Simulation summary

La3DyNi4 (space group P3m1), (0001) surface
functional: r²SCAN
surface formation energy: 0.5 J/m^2

AgLi11Nb4O48Te8Zr4 (space group P1)
functional: r2SCANh
heat of formation: -2.1 eV atom⁻¹

BeIn2S4Si (space group P2/c)
functional: r²SCAN
net spin moment: 0.0 μB per atom

Ni3Ge2 (space group R-3m)
functional: r²SCAN
bulk modulus: 163 GPa